DFT results

* Tl2AlF5 [Cmcm, #63]: DFT-r2SCAN F 2p orbital occupancy per atom 5.7, mean energy of the filled fluorine 2p states measured from the valence band edge -2.92 eV
* Sc8Si3Te4Se [R-3m, #166]: DFT-r2SCAN g(EF) 0.33 per eV per atom
* C7H6O5 [P2_1/c, #14]: r²SCAN+rVV10 energy above the convex hull 168 meV/atom, energy of cohesion 5.16 eV/atom, ρ 1.80 g cm⁻³
* La2Rh3AgAs4 [P-4m2, #115]: DFT-r2SCAN formation energy -0.95 eV/atom
* Ca2NiB10 [Pbam]: DFT-r2SCAN mean Bader charge on calcium atoms 1.51 e, mean Bader charge on nickel atoms 0.01 e, mean Bader charge on boron atoms -0.30 e
* Nb2Ru5GaB2 [P4/mbm, #127]: DFT-r2SCAN minimum Ru–B interatomic distance 2.16 Å, minimum Ru–Ga interatomic distance 2.57 Å, minimum Nb–B interatomic distance 2.60 Å
* Pd3CuAu4 [C2/m, #12]: DFT-r2SCAN Bader volume averaged over Pd sites 15.2 Å^3, Bader volume averaged over Cu sites 11.3 Å^3, Bader volume averaged over Au sites 17.4 Å^3
* K3BeH5 [I4/mcm, #140]: DFT-r2SCAN energy above the convex hull 6 meV/atom, energy of cohesion 2.36 eV/atom, ρ 1.53 g cm⁻³
* MnSn3(PO4)4 [Pm, #6]: r²SCAN+U ρ 4.19 g cm⁻³
* AmHP4O12 [P-1, #2]: DFT-r2SCAN m(Am) 5.47 Bohr magnetons
* MnH2F6 [C2/c, #15]: r²SCAN+U+rVV10 Mn 3d orbital occupancy per atom 4.6, mean energy of the filled manganese 3d states measured from the valence band edge -3.63 eV, H 1s orbital occupancy per atom 0.3, mean energy of the filled hydrogen 1s states measured from the valence band edge -5.11 eV, F 2p orbital occupancy per atom 5.5, mean energy of the filled fluorine 2p states measured from the valence band edge -2.28 eV
* BaAu2VSe4 [I222, #23]: DFT-HSE06 calculated smallest direct gap 0.47 eV